non-crystalline In–Ga–Zn oxide with [In]:[Ga]:[Zn] = 3:1:2, In atom (neighbours O at 2.04, 2.09, 2.11, 2.15 and 2.32 Å; nearest metal Zn at 3.16 Å; 5.11 Å from the defect) at an O vacancy (charge +1; the missing O was bonded to 3 In and 1 Zn; nearest metals Zn at 1.7 Å, In at 2.1 Å, In at 2.4 Å, In at 2.7 Å and In at 3.4 Å) by HSE06 on r2SCAN geometries (remark: not checked against measurements; a learned potential made the glass; it may ionize in a larger cell; this method's Ga and In couplings were 30 to 70% too small in two measured radicals; the isotropic part lacks core polarization; this form is never the stable one in HSE06) => ¹¹⁵In Fermi contact hyperfine coupling 86.0 MHz, principal value of A(¹¹⁵In) with the smallest magnitude 85.0 MHz, ¹¹⁵In A-tensor principal value (middle by absolute value) 85.0 MHz, A_max(¹¹⁵In) (hyperfine principal value of largest magnitude) 88.0 MHz
amorphous InGaZnO₄ with a low mass density of 5.24 g cm⁻³, In atom (neighbours O at 2.06, 2.07, 2.21 and 2.45 Å; H at 1.90 Å; nearest metal Zn at 2.80 Å; 1.9 Å from the defect) at an O vacancy holding one H (charge 0; as H on metal; the missing O was bonded to 1 In and 2 Zn; nearest metals Zn at 1.9 Å, In at 2.4 Å, Zn at 2.9 Å, Ga at 3.1 Å and Ga at 3.4 Å) by LAK on r2SCAN geometries (remark: not checked against measurements; a learned potential made the glass; the structure isn't a minimum in HSE06; the isotropic part lacks core polarization; this form is never the stable one in HSE06) => ¹¹⁵In Fermi contact hyperfine coupling 323 MHz, principal value of A(¹¹⁵In) with the smallest magnitude 309 MHz, ¹¹⁵In A-tensor principal value (middle by absolute value) 310 MHz, A_max(¹¹⁵In) (hyperfine principal value of largest magnitude) 350 MHz
amorphous In-Ga-Zn oxide (In:Ga:Zn = 3:1:1), In atom (neighbours O at 2.07, 2.12 and 2.15 Å; nearest metal Ga at 3.15 Å; 1.52 Å from the defect) with the most spin in its sphere at an O vacancy (charge +1; the missing O was bonded to 2 In and 1 Zn; nearest metals In at 1.5 Å, In at 2.5 Å, Zn at 2.7 Å, Ga at 3.2 Å and In at 3.5 Å) by HSE06 on r2SCAN geometries (remark: not checked against measurements; a learned potential made the glass; this method's Ga and In couplings were 30 to 70% too small in two measured radicals; the isotropic part lacks core polarization; this form is never the stable one in HSE06) => ¹¹⁵In Fermi contact hyperfine coupling 6645 MHz, principal value of A(¹¹⁵In) with the smallest magnitude 6536 MHz, ¹¹⁵In A-tensor principal value (middle by absolute value) 6545 MHz, A_max(¹¹⁵In) (hyperfine principal value of largest magnitude) 6853 MHz
amorphous oxide of In and Ga in the atomic ratio 1:1, In atom (neighbours O at 2.09, 2.11, 2.16, 2.18 and 2.28 Å; H at 2.44 Å; nearest metal Ga at 3.14 Å; 2.11 Å from the defect) at an O vacancy holding two H (charge +1; as H2; the missing O was bonded to 1 In and 2 Ga; nearest metals Ga at 1.8 Å, In at 2.1 Å, Ga at 3.0 Å, Ga at 3.0 Å and Ga at 3.2 Å) by LAK on r2SCAN geometries (remark: not checked against measurements; a learned potential made the glass; it may ionize in a larger cell; the isotropic part lacks core polarization; this form is never the stable one in HSE06) => ¹¹⁵In Fermi contact hyperfine coupling 1071 MHz, principal value of A(¹¹⁵In) with the smallest magnitude 1026 MHz, ¹¹⁵In A-tensor principal value (middle by absolute value) 1031 MHz, A_max(¹¹⁵In) (hyperfine principal value of largest magnitude) 1155 MHz
non-crystalline In–Ga–Zn oxide with [In]:[Ga]:[Zn] = 2:1:3, In atom (neighbours O at 2.11, 2.12, 2.13, 2.13, 2.33 and 2.35 Å; nearest metal Ga at 3.06 Å; 3.94 Å from the defect) at interstitial H (charge 0; as H on metal; nearest metals Zn at 1.6 Å, Zn at 1.7 Å, Zn at 1.9 Å, Zn at 3.2 Å and Zn at 3.2 Å) by LAK on r2SCAN geometries (remark: a learned potential made the glass; the structure isn't a minimum in HSE06; the isotropic part lacks core polarization; this form is never the stable one in HSE06) => ¹¹⁵In Fermi contact hyperfine coupling -73.0 MHz, principal value of A(¹¹⁵In) with the smallest magnitude -66.0 MHz, ¹¹⁵In A-tensor principal value (middle by absolute value) -76.0 MHz, A_max(¹¹⁵In) (hyperfine principal value of largest magnitude) -78.0 MHz
amorphous In-Ga-Zn oxide (In:Ga:Zn = 3:2:1), In atom (neighbours O at 2.05, 2.05, 2.10, 2.10 and 2.50 Å; nearest metal Ga at 3.00 Å; 3.97 Å from the defect) at an O vacancy (charge +1; the missing O was bonded to 3 In and 1 Ga; nearest metals Ga at 1.5 Å, In at 1.9 Å, In at 2.3 Å, In at 2.9 Å and Ga at 3.7 Å) by HSE06 on r2SCAN geometries (remark: not checked against measurements; a learned potential made the glass; this method's Ga and In couplings were 30 to 70% too small in two measured radicals; the isotropic part lacks core polarization; this form is never the stable one in HSE06) => ¹¹⁵In Fermi contact hyperfine coupling 85.0 MHz, principal value of A(¹¹⁵In) with the smallest magnitude 81.0 MHz, ¹¹⁵In A-tensor principal value (middle by absolute value) 82.0 MHz, A_max(¹¹⁵In) (hyperfine principal value of largest magnitude) 93.0 MHz
non-crystalline In–Ga–Zn oxide with [In]:[Ga]:[Zn] = 1:3:2, In atom (neighbours O at 2.05, 2.07, 2.10, 2.13 and 2.32 Å; nearest metal In at 3.20 Å; 4.96 Å from the defect) at an O vacancy holding one H (charge 0; as H on metal; the missing O was bonded to 2 Ga and 1 Zn; nearest metals Ga at 1.7 Å, Ga at 1.8 Å, Zn at 2.0 Å, Ga at 3.5 Å and Zn at 3.6 Å) by HSE06 on r2SCAN geometries (remark: not checked against measurements; a learned potential made the glass; this method's Ga and In couplings were 30 to 70% too small in two measured radicals; the isotropic part lacks core polarization; this form is never the stable one in HSE06) => ¹¹⁵In Fermi contact hyperfine coupling 70.4 MHz, principal value of A(¹¹⁵In) with the smallest magnitude 66.6 MHz, ¹¹⁵In A-tensor principal value (middle by absolute value) 66.8 MHz, A_max(¹¹⁵In) (hyperfine principal value of largest magnitude) 77.9 MHz
amorphous oxide of In and Ga in the atomic ratio 1:2, In atom (neighbours O at 2.09, 2.09 and 2.28 Å; nearest metal Ga at 3.04 Å; 2.22 Å from the defect) with the most spin in its sphere at an O vacancy holding one H (charge 0; as H on metal; the missing O was bonded to 2 In and 1 Ga; nearest metals Ga at 1.8 Å, In at 2.2 Å, In at 2.3 Å, Ga at 3.0 Å and Ga at 3.4 Å) by HSE06 on r2SCAN geometries (remark: not checked against measurements; a learned potential made the glass; this method's Ga and In couplings were 30 to 70% too small in two measured radicals; the isotropic part lacks core polarization; this form is never the stable one in HSE06) => ¹¹⁵In Fermi contact hyperfine coupling 7772 MHz, principal value of A(¹¹⁵In) with the smallest magnitude 7674 MHz, ¹¹⁵In A-tensor principal value (middle by absolute value) 7677 MHz, A_max(¹¹⁵In) (hyperfine principal value of largest magnitude) 7966 MHz
amorphous In-Ga oxide (In:Ga = 2:1), In atom (neighbours O at 2.12, 2.18, 2.23, 2.24 and 2.32 Å; nearest metal Ga at 3.39 Å; 2.28 Å from the defect) at an O vacancy (charge +1; the missing O was bonded to 1 In and 2 Ga; nearest metals Ga at 1.8 Å, Ga at 2.1 Å, In at 2.3 Å, In at 3.1 Å and In at 3.5 Å) by HSE06 on r2SCAN geometries (remark: not checked against measurements; a learned potential made the glass; it may ionize in a larger cell; this method's Ga and In couplings were 30 to 70% too small in two measured radicals; the isotropic part lacks core polarization; this form is never the stable one in HSE06) => ¹¹⁵In Fermi contact hyperfine coupling 916 MHz, principal value of A(¹¹⁵In) with the smallest magnitude 893 MHz, ¹¹⁵In A-tensor principal value (middle by absolute value) 896 MHz, A_max(¹¹⁵In) (hyperfine principal value of largest magnitude) 957 MHz
amorphous oxide of In and Zn in the atomic ratio 1:2, In atom (neighbours O at 2.07, 2.08, 2.14, 2.15 and 2.17 Å; nearest metal Zn at 2.94 Å; 4.42 Å from the defect) at an O vacancy (charge +1; the missing O was bonded to 1 In and 3 Zn; nearest metals Zn at 1.9 Å, Zn at 2.5 Å, In at 2.5 Å, Zn at 2.7 Å and Zn at 3.0 Å) by DFT (r2SCAN) (remark: not checked against measurements; a learned potential made the glass; this method's Ga and In couplings were 30 to 70% too small in two measured radicals; the isotropic part lacks core polarization; this form is never the stable one in HSE06) => ¹¹⁵In Fermi contact hyperfine coupling -13.4 MHz, principal value of A(¹¹⁵In) with the smallest magnitude -11.6 MHz, ¹¹⁵In A-tensor principal value (middle by absolute value) -14.1 MHz, A_max(¹¹⁵In) (hyperfine principal value of largest magnitude) -14.6 MHz
non-crystalline In–Ga–Zn oxide with [In]:[Ga]:[Zn] = 5:1:6, In atom (neighbours O at 2.10, 2.12, 2.13, 2.19 and 2.21 Å; nearest metal Zn at 2.97 Å; 4.06 Å from the defect) at an O vacancy (charge +1; the missing O was bonded to 1 In, 1 Ga and 2 Zn; nearest metals Ga at 1.9 Å, In at 2.0 Å, Zn at 2.0 Å, Zn at 2.8 Å and Zn at 2.9 Å) by HSE06 on r2SCAN geometries (remark: not checked against measurements; a learned potential made the glass; it may ionize in a larger cell; this method's Ga and In couplings were 30 to 70% too small in two measured radicals; the isotropic part lacks core polarization; this form is never the stable one in HSE06) => ¹¹⁵In Fermi contact hyperfine coupling 90.0 MHz, principal value of A(¹¹⁵In) with the smallest magnitude 88.0 MHz, ¹¹⁵In A-tensor principal value (middle by absolute value) 88.0 MHz, A_max(¹¹⁵In) (hyperfine principal value of largest magnitude) 93.0 MHz
non-crystalline In–Ga–Zn oxide with [In]:[Ga]:[Zn] = 1:1:2, In atom (neighbours O at 2.10, 2.13, 2.15, 2.21 and 2.38 Å; nearest metal Zn at 3.00 Å; 2.2 Å from the defect) at an O vacancy (charge +1; the missing O was bonded to 1 In and 2 Zn; nearest metals Zn at 1.7 Å, Zn at 2.2 Å, In at 2.2 Å, Zn at 2.8 Å and In at 3.2 Å) by HSE06 on r2SCAN geometries (remark: not checked against measurements; a learned potential made the glass; it may ionize in a larger cell; this method's Ga and In couplings were 30 to 70% too small in two measured radicals; the isotropic part lacks core polarization; this form is never the stable one in HSE06) => ¹¹⁵In Fermi contact hyperfine coupling 796 MHz, principal value of A(¹¹⁵In) with the smallest magnitude 771 MHz, ¹¹⁵In A-tensor principal value (middle by absolute value) 772 MHz, A_max(¹¹⁵In) (hyperfine principal value of largest magnitude) 845 MHz
non-crystalline In–Ga–Zn oxide with [In]:[Ga]:[Zn] = 2:3:1, In atom (neighbours O at 2.11, 2.11, 2.14, 2.17 and 2.19 Å; nearest metal Zn at 2.88 Å; 4.65 Å from the defect) at an O vacancy (charge +1; the missing O was bonded to 2 In and 1 Ga; nearest metals In at 2.3 Å, In at 2.4 Å, Ga at 2.9 Å, In at 3.0 Å and Zn at 3.4 Å) by HSE06 on r2SCAN geometries (remark: not checked against measurements; a learned potential made the glass; it may ionize in a larger cell; this method's Ga and In couplings were 30 to 70% too small in two measured radicals; the isotropic part lacks core polarization; this form is never the stable one in HSE06) => ¹¹⁵In Fermi contact hyperfine coupling 256 MHz, principal value of A(¹¹⁵In) with the smallest magnitude 255 MHz, ¹¹⁵In A-tensor principal value (middle by absolute value) 256 MHz, A_max(¹¹⁵In) (hyperfine principal value of largest magnitude) 257 MHz